1. Ti3V3MoCo (#69): MACE-MPA-0 (machine-learned potential) (remark: doubtful: the cell is unstable against strain in DFT) bulk modulus 137 GPa
2. PbZrN2 (R-3m): DFT (PBEsol) bulk modulus 160 GPa
3. Cu2ZnCl4 (I-42m): GFN1-xTB (tight binding) bulk modulus 21 GPa
4. W2Ru5Ir (Amm2): HSE06 hybrid DFT bulk modulus 363 GPa
5. CIN (#59): SevenNet-l3i5+D3(BJ) (machine-learned potential) (remark: doubtful: it relaxed to a cell whose proportions differ from the given one's by over 8%) bulk modulus 23 GPa
6. Au4Cu3Hg (#139), cell parameters taken from Au4Cu3Zn: MACE-MPA-0 (machine-learned potential) bulk modulus 168 GPa
7. B2NP (#31): SOGGA11 bulk modulus 237 GPa
8. Ta2MoAl7Co (Cm): r2SCAN meta-GGA bulk modulus 153 GPa
9. C12H18Cd2Cl4N6Se2 (#2): rVV10 bulk modulus 16 GPa
10. LiNbS2 (P-6m2): DFT (PBEsol) bulk modulus 88 GPa
11. Co5PbGe (#123): DFT (PBEsol) bulk modulus 178 GPa
12. TiIr2 (#227): PET-MAD-S 1.6 (machine-learned potential) bulk modulus 260 GPa
13. Sr4Se3 (#166): DFT (PBEsol) bulk modulus 34 GPa
14. Sc2Ag2Cu2MgIn (#115): HSE06 hybrid DFT bulk modulus 85 GPa
15. HfFeRhIn (#216), cell parameters taken from HfFeRhAl: DFT (PBEsol) bulk modulus 284 GPa
16. Pd3Al5 (#47): DFT (PBEsol) bulk modulus 145 GPa
17. Mg3Pt2In2 (#166), cell parameters taken from Mg3Ni2In2: DFT (PBEsol) bulk modulus 137 GPa
18. Hf6C (#162): DFT (PBEsol) bulk modulus 125 GPa
19. VCr5 (#65): PET-OMat-S (machine-learned potential) bulk modulus 217 GPa
20. AgCu2MnSe4 (#39): MACE-MPA-0 (machine-learned potential) bulk modulus 55 GPa
21. TiRhCoGa (#216): SevenNet-0 (machine-learned potential) (remark: not the ground state) bulk modulus 175 GPa
22. Ni4BGe (#123): PET-OMat-S (machine-learned potential) bulk modulus 181 GPa
23. Ag3Cu3Sn2 (Pmmm): DFT (PBEsol) bulk modulus 111 GPa
24. BaAl2TiO6 (#146), ordering with R3 symmetry, 67% of pairs unlike: MACE-MPA-0 (machine-learned potential) bulk modulus 103 GPa